compound  case  theory  remark  defect segregation energy with respect to bulk TiSi2 (negative = bound) [eV]
diffusion of the pair of substitutional W and a vacancy on Si sites along the (113) twin boundary in C54 TiSi2  axes ordered a < b < c  GGA-PBEsol  not checked against measurements  -2.78